First-principles data

With HSE06+D3, we obtain for Xe [P63/mmc, hexagonal] (at 1.5 GPa) a computed band gap of 7.5 eV. When Xe (solid) at ambient pressure is measured, the band gap is 9.3 eV (at normal density).

Calculations on Ba4SrPbN2Bi2 [Cmmm] with LAK yield a computed band gap of 0.1 eV.

With HSE06, we obtain for SnSeTe [C2/m, monoclinic] (on the lattice of PtSeTe) a computed band gap of 0.0 eV.

Calculations on C4H5NO3 [P212121, orthorhombic] (at 1 GPa) with HSE06+D3 yield a computed band gap of 5.8 eV.

Calculations on TaCoSi [F-43m, cubic] with HSE06 yield a computed band gap of 1.8 eV.

With HSEsol, we obtain for Ta6AlGaP [P-6, hexagonal] (on the lattice of Zr6AlGaP) a computed band gap of 0.0 eV.

With r²SCAN, we obtain for Sr2CoGe [R3m, rhombohedral] (+1% uniaxial strain along [0001]) a computed band gap of 0.0 eV.

Calculations on VMn2Si [P4/mmm, tetragonal] (+3% biaxial strain in the (001) plane, other dimensions held) with LDA yield a computed band gap of 0.0 eV.

Calculations on ZrTiMo2S8 [P-6m2, hexagonal] with HSE06+D3(BJ) yield a computed band gap of 0.0 eV.

With HSE12, we obtain for Ti4Fe5Ga [P4/mmm, tetragonal] a computed band gap of 0.0 eV.

With HSE06, we obtain for Y4AgAuZn2 [Pmm2, orthorhombic] a computed band gap of 0.0 eV.

Calculations on C10H6Se2 [P-1, triclinic] (+2% biaxial strain in the (001) plane, other dimensions held) with HSEsol yield a computed band gap of 3.1 eV.